First-principles data

Crystal & Space group & Case & Functional & Remark & Result \\
\hline
α-alumina & R-3c & zirconium-carbon pair (Zr_Al–C_Al), charge +2, C3 symmetry, local vibrational mode: the highest of 2, 2-fold degenerate & PBEsol at r2SCAN's lattice & its lab check passed, but had no case like this & harmonic wavenumber 1395 cm-1 \\
the gas-phase dissociation TiCl4(NCMe)⁻ (in loosely held pieces) → TiCl3(NCMe) + Cl⁻ & - & NCMe: acetonitrile & ωB97M-V//ωB97X-D3(BJ) & not checked against measurements & dissociation energy at 0 K 2.48 eV \\
amorphous oxide with a metal composition of In:Ga:Zn = 2:1:1 & - & O atom (neighbours Ga at 1.88 Å (which has 4 O), Ga at 2.02 Å (5 O), In at 2.15 Å (6 O), In at 2.40 Å (6 O); 2.6 Å from the defect) at an O vacancy (charge +2; the missing O was bonded to 2 Ga and 1 Zn; nearest metals Zn at 2.0 Å, Ga at 2.2 Å, Ga at 2.3 Å, Ga at 2.5 Å and Ga at 3.3 Å) & r²SCAN & not checked against measurements; a learned potential made the glass; without the cell's charged background, about 0.2 eV higher per unit of positive charge; with the core hole its sign may differ & initial-state O 1s binding-energy shift (relative to its element's mean in the defect-free film) 0.59 eV; initial-state O 1s binding-energy shift (relative to the same atom without the defect) 0.86 eV \\
single H substituting for one O in amorphous In–Ga oxide of composition In:Ga = 2:1 & - & averaged over sites & HSE06 (relaxed in HSE06) + transition-state theory with r2SCAN prefactors & a learned potential made the glass; not checked against measurements; in r2SCAN it would probably ionise first at some sites & log10 of the lowest-barrier hop's rate per second (charge +1, from H on metal to a hydroxyl, at 100 °C) -2.6; log10 of the lowest-barrier hop's rate per second (charge +1, from H on metal to a hydroxyl, at 250 °C) 1.9; log10 of the lowest-barrier hop's rate per second (charge +1, from H on metal to a hydroxyl, at 400 °C) 4.5 \\